Calculated properties

Ti2NbV [Fm-3m]; DFT-r2SCAN; largest atomic moment: 2.07 μB; magnetisation: 0.28 T; size of the spin polarisation at Fermi level: 10 %
Mn2PdPt [Cmmm], (021) surface; DFT-r2SCAN; surface energy: 1.7 J/m2
CaNb4O6 [P4/mmm]; DFT-r2SCAN; net moment: 0.0 μB/atom
ordered CuTe0.2S0.8 [P-3m1]; r²SCAN+rVV10; density: 5.30 g/cm³; energy above competing phases: 14 meV/atom; cohesive energy: 3.78 eV/atom; states at Fermi level: 0.52 per eV per atom
Zr2RuO6 [P21/c]; DFT-r2SCAN; energy of formation: -2.8 eV/atom
Mn2NF [P4/nmm]; DFT-r2SCAN; energy of formation: -1.2 eV/atom
Ca3NbO6 [P21]; DFT-r2SCAN (remark: the magnetic order is undecided); net moment: 0.1 μB/atom
Ni2Mn3O8 [P4_32_12]; DFT-r2SCAN; shear modulus: 54 GPa; Young's modulus: 145 GPa